Simulation summary

1. reduced-density amorphous InGaZnO4 (ρ = 5.24 g cm⁻³), O atom (bonded to 2 Ga and 1 Zn; to 3 Ga and 1 Zn without the defect; 2.76 Å from the defect) at interstitial H (charge -1; as H on metal; nearest metals Ga at 1.6 Å, In at 2.7 Å, Ga at 2.7 Å, Ga at 2.9 Å and Zn at 2.9 Å): DFT-r2SCAN (remark: not checked against measurements; a learned potential made the glass; usually not the lowest form at this charge; without the cell's charged background, about 0.2 eV higher per unit of positive charge; with the core hole its sign may differ) initial-state O 1s core-level shift (CLS) from the mean O binding energy in the defect-free film 0.46 eV, initial-state O 1s core-level binding energy shift relative to the same atom in the defect-free structure -0.42 eV